At the HSE06 ΔSCF on r2SCAN+rVV10 geometries level, an O atom (bonded to H and C, and to Hf of the surface) of intact adsorbed acetic acid on clean (-111) face of HfO2 in the monoclinic phase (θ = 0.76 nm⁻²) (remark: its lab check passed, but had no case like this; at best metastable, as a reacted form is lower) shows a core-level O 1s binding energy (from the vacuum level of the adsorbate-free surface, calibrated to one measured line) of 538.10 eV and a core-level O 1s binding-energy shift (relative to the substrate's own line) of 2.62 eV.

According to HSE06 ΔSCF on r2SCAN+rVV10 geometries, a surface O atom (bonded to H, and to C of the adsorbate; accepting an H bond from O, donating an H bond to O; 1.0 Å above the adsorbate-free surface's top heavy atom) beside reacted HCHO (turned into CH3O2 (with OH from the slab, on Si)) on silanol-terminated SiO2 (α-cristobalite, (101) face) with 4.9 single ≡Si–OH sites per nm² (θ = 0.61 nm⁻²) (remark: its lab check passed, but had no case like this; other products may be lower) has a core-level O 1s binding energy (from the vacuum level of the adsorbate-free surface, calibrated to one measured line) of 538.73 eV and a core-level O 1s binding-energy shift (relative to the substrate's own line) of 0.78 eV.

According to HSE06 ΔSCF on r2SCAN+rVV10 geometries, a surface O atom (bonded to H and 2 Al, and to Hf of the adsorbate; donating an H bond to O; 1.5 Å below the adsorbate-free surface's top heavy atom) beside intact adsorbed Hf(OMe)4 on amorphous Al2O3 with 7.2 OH per nm² (coverage 0.90 per nm²) (remark: its lab check passed, but had no case like this; one small patch, and a learned potential made the glass; the surface is metastable, as it has a lower form; partly dissociated, with a bond stretched by over 18%; a bond of the surface opens) has a core-level O 1s binding energy (from the vacuum level of the adsorbate-free surface, calibrated to one measured line) of 537.44 eV and a core-level O 1s binding-energy shift (relative to the substrate's own line) of 1.45 eV.

At the HSE06 ΔSCF on r2SCAN+rVV10 geometries level, a surface O atom (bonded to 2 Zr, and to Mo of the adsorbate; 0.2 Å above the adsorbate-free surface's top heavy atom) beside intact adsorbed MoO2Cl2 on clean (-111) face of ZrO2 in the monoclinic phase (θ = 0.75 nm⁻²) (remark: its lab check passed, but had no case like this; at best metastable, as a reacted form is lower) shows a core-level O 1s binding energy (from the vacuum level of the adsorbate-free surface, calibrated to one measured line) of 535.55 eV and a core-level O 1s binding-energy shift (relative to the substrate's own line) of 0.37 eV.

According to PBEsol ΔSCF on r2SCAN+rVV10 geometries, an O atom (bonded to C, and to Al and Ru of the surface) of intact adsorbed HCHO on clean RuAl(110) slab (θ = 1.00 nm⁻²) (remark: its lab check passed, but had no case like this) has a core-level O 1s binding energy (from the Fermi level, calibrated to one measured line) of 531.31 eV.

According to RPBE ΔSCF on r2SCAN+rVV10 geometries, an O atom (bonded to 3 Ti of the surface) of adsorbed atomic O on TiN(111), with a full layer of O in the places of the next N, and H on one O in three (coverage 1.08 per nm²) (remark: its lab check passed, but had no case like this; an idealized termination; a bond of the surface opens) has a core-level O 1s binding energy (from the Fermi level, calibrated to one measured line) of 530.56 eV.

At the PBEsol ΔSCF on r2SCAN+rVV10 geometries level, an O atom (in HMoO3; bonded to Mo, and to Ga of the surface) of the adsorbed product of the step O-MoO2Cl* + H2O → O-MoO2(OH)* + HCl (earlier: MoO2Cl2 binds at O-H and loses Cl as HCl) on amorphous InGaZnO4 with 6.9 OH per nm² (coverage 0.86 per nm²) (remark: its lab check passed, but had no case like this; one small patch, and a learned potential made the glass; the surface is metastable, as it has a lower form; the product may have lower forms) shows a core-level O 1s binding energy (from the vacuum level of the adsorbate-free surface, calibrated to one measured line) of 536.08 eV and a core-level O 1s binding-energy shift (relative to the substrate's own line) of 1.43 eV.

According to PBEsol ΔSCF on r2SCAN+rVV10 geometries, an O atom (bonded to C, and to Ru of the surface; one of 3 alike) of intact adsorbed tricarbonyl(2,3-dimethylbutadiene)ruthenium on Ru(0001), with a quarter layer of O in hcp hollows (2×2) (coverage 0.99 per nm²) (remark: its lab check passed, but had no case like this; at best metastable, as a reacted form is lower) has a core-level O 1s binding energy (from the Fermi level, calibrated to one measured line) of 531.27 eV.

According to r2SCAN ΔSCF on r2SCAN+rVV10 geometries, an O atom (in C5MoO5; bonded to C, and to Si of the surface) of reacted Mo(CO)6 (split into C5MoO5 (on Si) and CO (on Si)) on bare Si(100), with buckled dimers (p(2×2)) (coverage 0.85 per nm²) (remark: its lab check passed, but had no case like this; other products may be lower) has a core-level O 1s binding energy (from the vacuum level of the adsorbate-free surface, calibrated to one measured line) of 538.65 eV.